Computed values

crystal & space group & method & cell volume per atom [A^3/atom] \\
\hline
Hf4RhHg & P4/mmm & DFT (PBEsol) & 19.6 \\
La$_3$Al$_5$O$_{12}$ garnet & - & HSE06 hybrid DFT & 11.9 \\
tetragonal Dy$_2$CO & I4$_1$/amd & r2SCAN meta-GGA & 15.1 \\
LaTh3Sb4 & Cmmm & r2SCAN+rVV10 & 32.7 \\